Computed values

Crystal & Case & Method & Remark & r(O–Hf) for the bond formed, product structure [Å] \\
\hline
amorphous HfO$_2$ with 6.7 OH/nm² & reaction C2H3O2* + H2O → AcOH + OH* at a full inhibitor layer of acetic acid (bound by AcOH + OH* → C2H3O2* + H2O; 6.7 per nm²), supercell area of 1.19 nm² & r2SCAN+rVV10 & one patch of a glass that a learned potential made & 1.95 \\